Simulation summary

Compound & Space group & Case & Theory & Result \\
\hline
(11-20)-oriented hcp hafnium surface & - & 9.6 Å thick layer & GGA-PBE & mean distance to the nearest neighbour 3.035 Å; distance between the film's outermost nuclei 7.739 Å; shortest distance between two atoms 3.019 Å \\
NbTaMo2O8 & Cmm2, No. 35 & - & DFT-LDA & density 7.406 g/cm³; mean distance to the nearest neighbour 1.975 Å; lattice constant a 6.875 Å; lattice constant b 6.889 Å; lattice constant c 5.622 Å; mean distance from Ta to its 6 nearest neighbours 2.026 Å \\